Simulation summary

When Sb substituting for Pb in La2PbS4 (space group I-42d) (1 in 4) is calculated with DFT (PBE) (remark: doubtful), the substitution energy is 1.77 eV.
We ran DFT (r2SCAN) on Cu substituting for Ni in Pt2PdNiSi4 (space group Pm) (1 in 4) (remark: doubtful: it includes the strain energy of another functional's geometry) and found that its substitution energy is 1.18 eV.
When the Cd_Ga defect in chalcopyrite lithium gallium telluride (space group I-42d) (1 in 10) is calculated with DFT-LDA (remark: doubtful: it includes the strain energy of another functional's geometry), the substitution energy is 0.90 eV.
When the Cd_Zn defect in ZnSnPAs (space group Pmm2) (1 in 8) is calculated with DFT (PBE), the substitution energy is 0.41 eV.
When the C_N defect (next to 3 Al and 1 Ga) in ordered Ga0.5Al0.5N (space group P3m1) (1 in 18) is calculated with DFT (PBE) (remark: doubtful: it includes the strain energy of another functional's geometry), the substitution energy is 4.21 eV.
We ran DFT (r2SCAN) on B substituting for C in NbWAlC (space group P-6m2) (1 in 8) (remark: doubtful: it includes the strain energy of another functional's geometry) and found that its substitution energy is -0.24 eV.
When the O_N defect (next to 2 In and 4 Sc) in ordered Sc0.8In0.2N (space group C2/m) (1 in 15) is calculated with DFT (PBE), the substitution energy is -2.76 eV.
When the Al_Ge defect (next to 4 Ge) in ordered Sn0.375Ge0.625 (space group R3) (1 in 20) is calculated with rev-vdW-DF2, the substitution energy is -0.02 eV.